Simulation summary

Q: What does RPBE//r2SCAN+rVV10 give for the reaction N2H4(g) + H* → N2H3* + H2(g) (exchange with a surface group; the molecule's H atom bonds to the surface group's H atom, and the rest of the molecule stays on the surface) at a surface Al atom on otherwise clean AlN(10-10) (lateral cell size 1.23 nm²) (remark: not checked against measurements)?
A: The adsorption energy before reaction (negative if bound) is -1.87 eV, the reaction energy (from the separated reactants to the separated products) is -0.56 eV, the reaction energy (from the separated reactants to the adsorbed products, before desorption) is -0.59 eV and the desorption energy of the gaseous product is 0.03 eV.

Q: What does HSE06-D3(BJ)//r2SCAN+rVV10 with a ωB97M-V cluster correction give for the etch step (*Ge)2GeCl2 + HCl(g) → (*Ge)GeCl3 + *GeH (HCl breaking the Ge-Ge back bond; once the site has reacted with 1 HCl) on (111) surface of germanium with every outermost atom terminated by a single hydrogen atom (1.25 nm² slab model) (remark: not checked against measurements)?
A: The adsorption energy before reaction (negative if bound) is -0.25 eV and the reaction energy (from the separated reactants to the product) is -0.01 eV.

Task: estimate the HSE06-D3(BJ)//r2SCAN+rVV10 with a CCSD(T) cluster correction result for the etch step (*O)2SiF2 + HCl(g) → (*O)SiClF2 + *OH (HCl breaking the Si-O back bond; once the site has reacted with 1 HF) on amorphous SiO2 with 4.1 F per nm² (at the Si that starts bonded to F at 1.56, F at 1.57, O at 1.60 and O at 1.60 Å, whose 1.60 Å bond breaks, 1.45 nm² cell) (remark: not checked against measurements; one patch of a glass that a learned potential made; one site of one small amorphous model; the surface is metastable, as it has a lower form).
Answer: adsorption energy before reaction (negative if bound) -0.25 eV and reaction energy (from the separated reactants to the product) 0.26 eV

Q: What does HSE06-D3(BJ)//r2SCAN+rVV10 give for the reaction N-H* + TiF4 → N-TiF3* + HF (first ligand exchange) on β-Si3N4(0001) with NH2 at 6.0 × 10¹⁴ cm⁻² and NH at 6.0 × 10¹⁴ cm⁻² (lateral cell size 1.50 nm²) (remark: not checked against measurements)?
A: The adsorption energy before reaction (negative if bound) is -1.23 eV, the reaction energy (from the separated reactants to the separated products) is 0.22 eV, the reaction energy (from the separated reactants to the separated products, at the best site found) is 0.13 eV, the reaction energy (from the separated reactants to the adsorbed products, before desorption) is 0.09 eV and the desorption energy of the gaseous product is 0.14 eV.

Task: estimate the RPBE//r2SCAN+rVV10 result for the reaction O-H* + InCl3 → O-InCl2* + HCl (first ligand exchange) on OH-covered bixbyite In2O3(111), bridging OH site density 3.4 per nm² (lateral cell area of 1.78 nm²) (remark: not checked against measurements).
Answer: adsorption energy before reaction (negative if bound) -0.97 eV, reaction energy (from the separated reactants to the separated products) 0.50 eV, reaction energy (from the separated reactants to the separated products, at the best site found) -0.09 eV, reaction energy (from the separated reactants to the adsorbed products, before desorption) 0.41 eV and desorption energy of the gaseous product 0.09 eV

Q: What does HSE06-D3(BJ)//r2SCAN+rVV10 give for the reaction Si-H* + SiH(NMe2)3 → Si-NMe2* + SiH2(NMe2)2 (ligand's swap with surface hydrogen) on dimerized silicon (100)-(2×1) with one Si–H bond per dimer atom (lateral cell size 1.18 nm²) (remark: not checked against measurements)?
A: The adsorption energy before reaction (negative if bound) is -0.67 eV, the reaction energy (from the separated reactants to the separated products) is 0.08 eV, the reaction energy (from the separated reactants to the adsorbed products, before desorption) is -0.35 eV and the desorption energy of the gaseous product is 0.42 eV.

Q: What does RPBE//r2SCAN+rVV10 give for the reaction WCl5 → WCl4* + Cl* (dissociative adsorption) on bare α-Al2O3(0001) (lateral cell size 1.37 nm²) (remark: not checked against measurements; includes a rearrangement of the surface)?
A: The adsorption energy before reaction (negative if bound) is -1.92 eV.

Task: estimate the rev-vdW-DF2//r2SCAN+rVV10 result for the reaction SiHMe3 → SiMe3* + H* (dissociative adsorption) on adsorbate-free Al(111) (lateral cell area of 1.10 nm²) (remark: not checked against measurements).
Answer: adsorption energy before reaction (negative if bound) -0.40 eV and reaction energy (from the separated reactants to the product) 0.03 eV

Task: estimate the ωB97M-V//r2SCAN+rVV10 result for the etch step CH2F2(g) → CH2F (on 1 Hf and 1 O) + F (on 2 Hf), with the surface's Hf-O parted (CH2F2 breaking its C-F bond) on unmodified (001) face of monoclinic-phase HfO2 (A = 1.06 nm² per surface cell) (remark: not checked against measurements; the surface is metastable, as it has a lower form).
Answer: adsorption energy before reaction (negative if bound) -0.82 eV and reaction energy (from the separated reactants to the product) -3.50 eV

Task: estimate the r2SCAN+rVV10 result for the reaction Al(CH3)3(g) + H* → Al(CH3)2* + CH4(g) (exchange with a surface group; the two bonds swap partners) at a surface Si atom on hydrogen-terminated 4H-SiC(11-20) surface (lateral cell size 1.07 nm²) (remark: not checked against measurements).
Answer: adsorption energy before reaction (negative if bound) -0.66 eV, reaction energy (from the separated reactants to the separated products) -0.18 eV, reaction energy (from the separated reactants to the adsorbed products, before desorption) -0.38 eV and desorption energy of the gaseous product 0.20 eV

Q: What does r2SCAN+rVV10 give for the etch step Cl2(g) → Cl (held as an anion, near the surface but with no covalent bond to it) + Cl (on the site's neighbour Ge and the site's own Si), with the surface's Ge-Si (the named bond) parted (the first reaction of Cl2 near the Si-Ge dimer bond of (*Ge)2(*GeCl)SiCl) on dimerized Si0.5Ge0.5(100)-(2×1) with all dimer atoms singly capped by chlorine (near the site: one Ge that starts bonded to Cl at 2.16, Si at 2.40, Si at 2.41 and Si at 2.46 Å, 1.22 nm² cell) (remark: not checked against measurements; one random arrangement of the alloy)?
A: The adsorption energy before reaction (negative if bound) is -0.21 eV and the reaction energy (from the separated reactants to the product) is -0.27 eV.

Q: What does rev-vdW-DF2//r2SCAN+rVV10 give for the reaction Ta(NMe2)5 → Ta(NMe2)4* + NMe2* (dissociative adsorption) on bare TiN(100) surface (lateral cell area of 1.16 nm²) (remark: not checked against measurements)?
A: The adsorption energy before reaction (negative if bound) is -1.46 eV and the reaction energy (from the separated reactants to the product, at the best site found) is -2.25 eV.

Task: estimate the HSE06-D3(BJ)//r2SCAN+rVV10 result for the ligand transfer F* + AlCl(CH3)2 → Cl* + AlF(CH3)2, which hands Cl to the added Al atom (originally bonded to 5 F; already with 1 Cl in place of as many F) on (01-12) face of α-AlF3 after addition of one AlF3 formula unit (A = 1.92 nm² per surface cell) (remark: not checked against measurements).
Answer: adsorption energy before reaction (negative if bound) -2.15 eV, reaction energy (from the separated reactants to the separated products) 0.26 eV, reaction energy (from the separated reactants to the adsorbed products, before desorption) -2.42 eV and desorption energy of the gaseous product 2.68 eV